When LiTiNO [#59] is calculated with DFT (LDA), the effective mass of electrons is 0.83 m₀.
We ran DFT-PBEsol on Al7NAs6 [#146] and found that its effective mass of electrons is 0.30 m₀.
We ran mBEEF on LuInAl2O6 [#164] and found that its effective mass of electrons is 0.43 m₀.
When ordered In0.4Ga0.2Al0.4N [#119] is calculated with DFT-r2SCAN, the effective mass of electrons is 0.17 m₀.
We ran DFT-PBEsol on RbRhS2 [#164] and found that its effective mass of electrons is 0.42 m₀.
We ran DFT-PBEsol on K2Li4PSb [Pmm2] and found that its effective mass of electrons is 0.27 m₀.
When MgBeSn2P2As2 [P1] is calculated with DFT-PBEsol (remark: doubtful), the effective mass of electrons is 0.22 m₀.
When K2C4N4IBr [C2/m] is calculated with DFT-r2SCAN, the effective mass of electrons is 1.42 m₀.
We ran SCAN+rVV10 on Mg5ZnSe2Te4 [P3m1] and found that its effective mass of electrons is 0.17 m₀.
We ran DFT-PBEsol on In3GaS4 [Pm] and found that its effective mass of electrons is 0.26 m₀.
When TlCu2NbS4 [#40] is calculated with DFT-PBEsol (remark: doubtful), the effective mass of electrons is 1.08 m₀.
We ran DFT-HSE06 on AgLi2LaP2 [#164] and found that its effective mass of electrons is 0.21 m₀.
When ordered Mg0.2Cd0.8Se [#160] is calculated with AM05, the effective mass of electrons is 0.09 m₀.
We ran r2SCAN+D4 on H2InI3Br2 [#1] and found that its effective mass of electrons is 0.91 m₀.
When barium pyroarsenate [#74] is calculated with DFT-r2SCAN, the effective mass of electrons is 0.33 m₀.
When ordered Cd0.2Zn0.8S0.8Te0.2 [#160] is calculated with DFT-r2SCAN, the effective mass of electrons is 0.17 m₀.